Computed values

GaAu2Y3Mg3 (P-62m), (10-10) face, 6.6 Å slab; r2SCAN; γ_surf 1.33 J/m2
Ni7Au2 (P-31m), neutral Ni-on-Au antisite, 27-atom cell, Au-rich; mBEEF (remark: doubtful: it includes the strain energy of another functional's geometry); E_f -1.18 eV
Al2NiRu4Ti (R-3m); HISS; electronic DOS in a window of about ±0.4 eV centered on the Fermi energy 0.370 states/eV per atom
Hf2Se3 (R-3), neutral V_Hf (site 1 of 3), simulation box of 30 atoms; PBEsol; electronic DOS in a window of about ±0.4 eV centered on the Fermi energy 0.380 states/eV per atom
AlGeO3 (P-31m), (10-10) face, 8.4 Å slab; MACE-MPA-0 (machine-learned potential); γ_surf 1.01 J/m2
WTaSi4 (P4/mmm), (110) face, 11.4 Å slab; PBEsol; electronic DOS in a window of about ±0.2 eV centered on the Fermi energy 0.562 states/eV per atom
Ti2Sn3SSe9 (P1), neutral Sn vacancy (site 2 of 3), 30-atom cell; optB88-vdW; electronic DOS in a window of about ±0.4 eV centered on the Fermi energy 0.426 states/eV per atom
Mg2NiCoSb2 (Ibam); HSE06; electronic DOS in a window of about ±0.4 eV centered on the Fermi energy 0.231 states/eV per atom; spin polarisation of the electronic states near the Fermi level -6.85 %; largest single-site spin moment (m_max) 1.741 μB
Cr3Fe3GeAs2 (P-62m), (10-10) surface, 20.4 Å film; HISS; calculated band gap 0.00 eV
Ga4AlPSb4 (R3m); PBEsol; elastic modulus C33 112.9 GPa; elastic modulus C44 28.90 GPa; Poisson's ratio (Voigt–Reuss–Hill average) 0.263; H_V (empirical estimate) 4.756 GPa; speed of sound (longitudinal, polycrystalline) 4.388 km/s; polycrystalline transverse sound velocity 2.490 km/s
Au4Ta (C2/m), Cr_Ta, 1/6 substitution; PBEsol; substitution energy E_sub -0.17 eV
RuMg2H4 (Cmcm), Rh_Ru, 1/8 substitution; HSE06; calculated largest gap near E_F 1.441 eV; calculated HOMO-LUMO energy gap ΔE_HL 0.000 eV